Calculated properties

At the r2SCAN level, an O atom (bonded to 2 In, 1 Ga and 1 Zn at 1.97 to 2.36 Å) in amorphous phase of InGaZnO4 (270 K/ps quench) (defect-free, quenched sample 7) (remark: such values missed their lab check; a learned potential made the glass) shows a ¹⁷O quadrupolar coupling constant C_Q of -1.71 MHz and a η (EFG) of 0.79.

At the r²SCAN on r²SCAN+rVV10 geometries level, the reaction Si-O + NH3 → Si-NH2 + H-O of one molecule with one Si-O bond in SiO2 (amorphous, ordinary density, from bond switching) (at one 1.63 Å bond picked for a low transition state, with the attacked Si bonded to 4 O, and the leaving O to 2 Si at an angle of 131° to the bond) (remark: barely checked against measurements; the glass is a bond-switching model; probably about 0.2 eV too low, to judge by coupled cluster on molecules) shows a barrier height ΔE‡ relative to the infinitely separated molecule and glass of 0.72 eV and a barrier to reaction from the molecule's energetically most favourable state beside the bond of 1.05 eV.